Pd13Al5 (space group C2/m) by r2SCAN → DOS at the Fermi level 0.24 per eV per atom
La3Rh2Cu2Ge2Si2 (space group Immm) by r2SCAN → DOS at the Fermi level 0.54 per eV per atom
VS2 (space group R-3m) by r2SCAN+rVV10 → DOS at the Fermi level 0.16 per eV per atom
Y6Pt2C (space group P21/c) by r2SCAN → DOS at the Fermi level 0.92 per eV per atom
SrIrPdSi2 (space group I-4m2) by r2SCAN → DOS at the Fermi level 0.57 per eV per atom
Pt2Cu5 (space group C2/c) by r2SCAN → DOS at the Fermi level 0.32 per eV per atom
Y4Sn2N (space group I4/mmm) by r2SCAN → DOS at the Fermi level 0.75 per eV per atom
Mg2RhGa6 (space group P-3m1) by r2SCAN → DOS at the Fermi level 0.32 per eV per atom